Computed values

When Be solute in RuTi in Pm3̄m (chemical potentials bounded by the elemental phases or spontaneous vacancy formation, competing compounds not considered) is calculated with optB86b-vdW on r²SCAN geometries (remark: the same calculation in r2SCAN missed its lab check; this route is in doubt), the equilibrium Ea for Ru-vacancy-assisted diffusion from the ground-state site, Ru-rich is 8.59 eV and the equilibrium activation energy for diffusion by the Ru vacancy mechanism, relative to its most stable site (Ti-rich limit) is 4.90 eV.